We ran r²SCAN on interstitial O in wurtzite GaN (space group P63mc) (charge -2, C3v symmetry, local vibrational mode: the 2nd highest of 3 found about its light atoms, in a phonon gap) (remark: its lab check passed, but had no case like this) and found that its isotopic shift in harmonic frequency when the defect's ¹⁶O is replaced by ¹⁸O is -11.3 cm-1. When a pair made of interstitial oxygen and silicon replacing hafnium in HZO (space group Pc, monoclinic) (polar orthorhombic phase, Hf and Zr in alternate (001) planes, charge -2, at a 3-fold site of O, C1 symmetry, local vibrational mode: the 3rd highest of 3 found about its light atoms, mostly of atoms other than the defect's O and Si) is calculated with r²SCAN (remark: its lab check passed, but had no case like this; may lie within the host's longitudinal optical band), the isotopic shift Δν in the harmonic approximation (³⁰Si relative to ²⁸Si at the Si atom of the defect) is -1.1 cm-1 and the Δω$_{harm}$ (¹⁶O → ¹⁸O, one O at 2.44 Å from the defect O) is -13.3 cm-1. We ran r²SCAN on Mg on Si's site next to Ti on Si's site in 4H-SiC (space group P63mc) (4H polytype, charge 0, C1 symmetry, local vibrational mode: the 4th highest of 4, mostly of atoms other than the defect's Mg, in a phonon gap) (remark: its lab check passed, but had no case like this; the ground state's spin is unsure) and found that its change in harmonic vibrational wavenumber when magnesium-26 replaces magnesium-24 in the defect center is -0.6 cm-1.